{"compound": "Ge(111), with one H on each top Ge atom", "system": "etch step (*Ge)Ge(OH)3 + H2O(g) → *GeH + Ge(OH)4(g) (H2O breaking the last Ge-Ge back bond), 1.25 nm² cell", "method": "RPBE//r2SCAN+rVV10", "remark": "r2SCAN+rVV10 missed its lab check on barriers", "E_act (adsorbed reactants → TS) [eV]": 1.68, "ETS (relative to separated reactants) [eV]": 1.48, "transition-state energy relative to the adsorbed products [eV]": 1.19}